Crystal  Symmetry  Case  Theory  Remark  Result
NiAl  Pm-3m  Fe on Al's site  PBEsol on r2SCAN geometries  not checked against measurements  solution energy (against bulk Fe and bulk Al) 1.54 eV
organosilicate glass (SiCOH) with CH2 as a quarter of its bridges (modelled as Si32C16O48H32)  -  one HCl molecule, at one cell's lowest site, centred 3.13 Å from the nearest atom of the undisturbed glass, closest contact H to O 1.82 Å  r2SCAN+rVV10  not checked against measurements; the glass is a bond-switching model  solution energy (from the free gas, negative if bound) -0.50 eV; zero-point correction to the solution energy 0.05 eV